DFT results

RPBE//rev-vdW-DF2 gives Co(EtCp)2 adsorbed on Si-terminated CoSi2(111) precovered with 8.1 H per nm² (surface cell area 1.49 nm²) (remark: the same calculation in rev-vdW-DF2 missed its lab check on clean surfaces; includes a transfer of charge that depends on the cell, and is probably overstated; the layer has a lower arrangement that the search missed; it binds differently on the clean surface) a coverage-induced change in adsorption energy from the clean surface (positive if weaker) of 0.57 eV.
optB88-vdW//rev-vdW-DF2 gives adsorbed COOH on chd-precovered (1.2 nm⁻²) Ru(10-15) (1.69 nm² cell, chd: 1,3-cyclohexadiene) (remark: the same calculation in rev-vdW-DF2 missed its lab check on clean surfaces; the clean surface's cell may differ in width) a coverage-induced change in adsorption energy from the clean surface (positive if weaker) of 0.05 eV.
rev-vdW-DF2 predicts that Rh(EtCp)(CO)2 adsorbed on Rh(111) precovered with 10.2 H per nm² (surface cell area 1.57 nm²) (remark: this method missed its lab check on clean surfaces; it may split as it lands) has a coverage-induced change in adsorption energy from the clean surface (positive if weaker) of 0.26 eV.
r2SCAN+rVV10//rev-vdW-DF2 gives atomic N adsorbed on Mo(110) precovered with 1.1 PhMe per nm² (surface cell area 1.75 nm²) (remark: the same calculation in rev-vdW-DF2 missed its lab check on clean surfaces; the clean surface's cell may differ in width) a coverage-induced change in adsorption energy from the clean surface (positive if weaker) of -0.05 eV.
rev-vdW-DF2 predicts that CH2 adsorbate on the Si-terminated (011) surface of PtSi (axis setting b < a < c) precovered with 15.8 Si atoms per nm² (surface cell area 1.58 nm²) (remark: this method missed its lab check on clean surfaces; an adsorbed state may be short-lived; the search may have missed a lower arrangement of the layer) has a coverage-induced change in adsorption energy from the clean surface (positive if weaker) of -0.64 eV.
r2SCAN+rVV10//rev-vdW-DF2 predicts that Si2H6 adsorbed on Si-terminated IrSi(011) (axes b < a < c) precovered with 4.4 PF3 per nm² (1.57 nm² cell) (remark: the same calculation in rev-vdW-DF2 missed its lab check on clean surfaces; an adsorbed state may be short-lived; it may split as it lands; it binds differently on the clean surface) has a coverage-induced change in adsorption energy from the clean surface (positive if weaker) of 0.17 eV.
r2SCAN+rVV10//rev-vdW-DF2 gives adsorbed RuCl2(CO)3 on the mixed Ru/Si-terminated (110) surface of CsCl-type RuSi with a precoverage of 4.1 I atoms per nm² (surface cell area 0.97 nm²) (remark: the same calculation in rev-vdW-DF2 missed its lab check on clean surfaces; it binds differently on the clean surface) a coverage-induced change in adsorption energy from the clean surface (positive if weaker) of 1.41 eV.
RPBE//rev-vdW-DF2 gives Al(CH3)2Cl* on Al/Co-terminated CoAl(110) precovered with 6.6 Cl*/nm² (surface cell area 0.91 nm²) (remark: the same calculation in rev-vdW-DF2 missed its lab check on clean surfaces; an adsorbed state may be short-lived; it may split as it lands; it binds differently on the clean surface) a coverage-induced change in adsorption energy from the clean surface (positive if weaker) of 1.74 eV.
RPBE//rev-vdW-DF2 predicts that adsorbed SiH3SiH2 on the Si-terminated (10-12) surface of TaSi2 at a preadsorbed Si coverage of 11.8 atoms nm⁻² (surface cell area 1.53 nm²) (remark: the same calculation in rev-vdW-DF2 missed its lab check on clean surfaces; the clean surface was searched harder than the layer) has a coverage-induced change in adsorption energy from the clean surface (positive if weaker) of 0.07 eV.
optB88-vdW//rev-vdW-DF2 predicts that SiHCl2 adsorbed on a Ni/Si-terminated NiSi(111) slab already carrying 1.9 dmap per nm² (1.54 nm² cell, dmap: 1-dimethylamino-2-propoxide) (remark: the same calculation in rev-vdW-DF2 missed its lab check on clean surfaces; the layer has a lower arrangement that the search missed; the clean surface's cell may differ in width) has a coverage-induced change in adsorption energy from the clean surface (positive if weaker) of -0.27 eV.
rev-vdW-DF2 predicts that SiHCl3/Mo3Si(110) (Si termination, N(CH3)2 precoverage 3.7 nm⁻²) (surface cell area 1.35 nm²) (remark: this method missed its lab check on clean surfaces; the search may have missed a lower arrangement of the layer; it binds differently on the clean surface) has a coverage-induced change in adsorption energy from the clean surface (positive if weaker) of 0.14 eV.
RPBE//rev-vdW-DF2 gives SiH3CH3 on the Si-terminated (10-12) surface of NbSi2 precovered with 9.1 Cl/nm² (surface cell area 1.53 nm²) (remark: the same calculation in rev-vdW-DF2 missed its lab check on clean surfaces; the surface itself rearranges; an adsorbed state may be short-lived; the layer has a lower arrangement that the search missed; the search may have missed a lower arrangement of the layer; may include a further rebuilding of the surface; it binds differently on the clean surface) a coverage-induced change in adsorption energy from the clean surface (positive if weaker) of 0.26 eV.
RPBE//rev-vdW-DF2 predicts that N2H4 adsorbed on the (111) surface of iridium precovered with 1.9 hfac per nm² (1.61 nm² cell, hfac: hexafluoroacetylacetonate) (remark: the same calculation in rev-vdW-DF2 missed its lab check on clean surfaces; the clean surface's cell may differ in width) has a coverage-induced change in adsorption energy from the clean surface (positive if weaker) of -0.08 eV.
RPBE//rev-vdW-DF2 predicts that Sc(Me-amd)3 adsorbed on Al/Sc-terminated Al3Sc(111) precovered with 2.0 Me-amd per nm² (2.03 nm² cell, Me-amd: N,N'-dimethylacetamidinate) (remark: the same calculation in rev-vdW-DF2 missed its lab check on clean surfaces; it binds differently on the clean surface) has a coverage-induced change in adsorption energy from the clean surface (positive if weaker) of 0.29 eV.
RPBE//rev-vdW-DF2 gives AlCl3 adsorbed on Al/Ni-terminated NiAl(110) precovered with 2.4 acac per nm² (1.64 nm² cell, acac: acetylacetonate) (remark: the same calculation in rev-vdW-DF2 missed its lab check on clean surfaces; the clean surface's cell may differ in width) a coverage-induced change in adsorption energy from the clean surface (positive if weaker) of 0.71 eV.
RPBE//rev-vdW-DF2 predicts that SiCl4_ad on the CoSi(100) facet terminated by both Co and Si and already bearing CH2CHCH2 at a surface density of 3.4 nm⁻² (surface cell area 1.17 nm²) (remark: the same calculation in rev-vdW-DF2 missed its lab check on clean surfaces; it binds differently on the clean surface) has a coverage-induced change in adsorption energy from the clean surface (positive if weaker) of 0.09 eV.
rev-vdW-DF2 predicts that Ti(N(CH3)2)4 adsorbed on Si-terminated C54-TiSi2(111) precovered with 13.2 H per nm² (surface cell area 1.82 nm²) (remark: this method missed its lab check on clean surfaces; the surface itself rearranges; the layer rearranges into a lower form than its reference; the layer has a lower arrangement that the search missed; the search may have missed a lower arrangement of the layer; may include a further rebuilding of the surface; the clean surface was searched harder than the layer) has a coverage-induced change in adsorption energy from the clean surface (positive if weaker) of 0.24 eV.
rev-vdW-DF2 predicts that AlH(CH3)2/Al3Ta(110) (Al termination, CH3 precoverage 8.6 nm⁻²) (surface cell area 1.4 nm²) (remark: this method missed its lab check on clean surfaces; an adsorbed state may be short-lived; the layer has a lower arrangement that the search missed; it binds differently on the clean surface) has a coverage-induced change in adsorption energy from the clean surface (positive if weaker) of 1.19 eV.
r2SCAN+rVV10//rev-vdW-DF2 gives RhCl3 adsorbed on Si-terminated MnP-type RhSi(011) (axes b < a < c) precovered with 7.6 Cl per nm² (surface cell area 1.58 nm²) (remark: the same calculation in rev-vdW-DF2 missed its lab check on clean surfaces; the layer rearranges into a higher form than its reference, and a lower one may exist; an adsorbed state may be short-lived; it may split as it lands) a coverage-induced change in adsorption energy from the clean surface (positive if weaker) of 2.22 eV.
optB88-vdW//rev-vdW-DF2 predicts that Al(CH3)2 adsorbed on Al-terminated RuAl(100) precovered with 2.5 Me-amd per nm² (1.61 nm² cell, Me-amd: N,N'-dimethylacetamidinate) (remark: the same calculation in rev-vdW-DF2 missed its lab check on clean surfaces; the clean surface's cell may differ in width) has a coverage-induced change in adsorption energy from the clean surface (positive if weaker) of 0.17 eV.
r2SCAN+rVV10//rev-vdW-DF2 predicts that SiH3CH3 adsorbate on delta-Ni2Si(100) indexed with b < a < c, Ni termination, precovered with CH2CHCH2 at 2.9 nm⁻² (surface cell area 1.05 nm²) (remark: the same calculation in rev-vdW-DF2 missed its lab check on clean surfaces; the layer rearranges into a higher form than its reference, and a lower one may exist; it may split as it lands) has a coverage-induced change in adsorption energy from the clean surface (positive if weaker) of 0.59 eV.
optB88-vdW//rev-vdW-DF2 gives Ti(CH3NCH2)(N(CH3)2) adsorbed on Al-terminated Al3Ti(110) precovered with 8.6 C per nm² (surface cell area 1.4 nm²) (remark: the same calculation in rev-vdW-DF2 missed its lab check on clean surfaces; the surface itself rearranges; the layer rearranges into a higher form than its reference, and a lower one may exist; the program warned about an electronic state; the layer has a lower arrangement that the search missed; may include a further rebuilding of the surface) a coverage-induced change in adsorption energy from the clean surface (positive if weaker) of -1.20 eV.
r2SCAN+rVV10//rev-vdW-DF2 gives Cu(acac)2 adsorbed on Al-terminated θ-CuAl2(001) precovered with 5.5 CH3 per nm² (1.83 nm² cell, acac: acetylacetonate) (remark: the same calculation in rev-vdW-DF2 missed its lab check on clean surfaces; a bond is so stretched that an adsorbate may be little more than its pieces; the layer rearranges into a higher form than its reference, and a lower one may exist; an adsorbed state may be short-lived; the surface itself rearranges; it may split as it lands; the clean surface was searched harder than the layer) a coverage-induced change in adsorption energy from the clean surface (positive if weaker) of 1.02 eV.